DFT results

Compound	Symmetry	Method	Remark	Formation energy referenced to the R3 phases of Mg5ZnS3Se3 and Mg5ZnTe3Se3 [meV/atom]
Mg5ZnTeS2Se3	P1	HSE06 hybrid DFT	doubtful: it includes the strain energy of another functional's geometry	2.230